crystal & space group & theory & result \\
\hline
ZnPt$_{9}$Pd$_{2}$ & #123 & r2SCAN & average Bader charge of Pd 0.18 e; average Bader charge of Pt -0.13 e; average Bader charge of Zn 0.82 e \\
InRhEr & #189 & r2SCAN & average Bader charge of Er 1.57 e; average Bader charge of Rh -1.51 e; average Bader charge of In -0.06 e \\
Cu$_{2}$K$_{2}$Cl$_{7}$ & #2 & r2SCAN+rVV10 & average Bader charge of K 0.87 e; average Bader charge of Cu 1.01 e; average Bader charge of Cl -0.54 e \\
Ag$_{5}$Y$_{3}$ & #189 & r2SCAN & average Bader charge of Y 1.69 e; average Bader charge of Ag -1.01 e \\
C$_{12}$H$_{12}$N$_{2}$O$_{7}$ & #18 & r2SCAN+rVV10 & average Bader charge of C 0.58 e; average Bader charge of H 0.38 e; average Bader charge of O -1.24 e; average Bader charge of N -1.38 e \\
InAcBa$_{3}$S$_{6}$ & #167 & r2SCAN+rVV10 & average Bader charge of Ba 1.49 e; average Bader charge of In 1.37 e; average Bader charge of Ac 2.02 e; average Bader charge of S -1.31 e \\
PbK$_{2}$GeBr$_{6}$ & #146 & r2SCAN+rVV10 & average Bader charge of K 0.86 e; average Bader charge of Pb 1.19 e; average Bader charge of Ge 1.03 e; average Bader charge of Br -0.66 e \\
Ag$_{2}$Sr & #191 & r2SCAN & average Bader charge of Sr 1.40 e; average Bader charge of Ag -0.70 e \\
In$_{2}$CdCsCl$_{5}$ & #140 & r2SCAN+rVV10 & average Bader charge of Cs 0.86 e; average Bader charge of Cd 1.13 e; average Bader charge of In 0.81 e; average Bader charge of Cl -0.72 e \\
NiSeO$_{2}$ & #5 & r2SCAN+U+rVV10 & average Bader charge of Ni 0.92 e; average Bader charge of Se 1.27 e; average Bader charge of O -1.09 e \\
Ta$_{12}$P$_{7}$ & #174 & r2SCAN & average Bader charge of Ta 0.94 e; average Bader charge of P -1.61 e \\
CoFe$_{5}$ & #65 & r2SCAN & average Bader charge of Fe 0.05 e; average Bader charge of Co -0.26 e \\
BiLa$_{2}$K$_{3}$Te$_{6}$ & #12 & r2SCAN+rVV10 & average Bader charge of K 0.79 e; average Bader charge of La 1.76 e; average Bader charge of Bi 0.92 e; average Bader charge of Te -1.14 e \\
Sc2Cu2Bi & P4/mbm & r2SCAN & average Bader charge of Sc 1.52 e; average Bader charge of Cu -1.07 e; average Bader charge of Bi -0.90 e \\
Ta4AlC2S & P-6m2 & r2SCAN & average Bader charge of Ta 1.39 e; average Bader charge of Al -0.18 e; average Bader charge of C -2.02 e; average Bader charge of S -1.32 e \\
Ga$_{2}$YLa & #38 & r2SCAN & average Bader charge of La 1.28 e; average Bader charge of Y 1.55 e; average Bader charge of Ga -1.42 e \\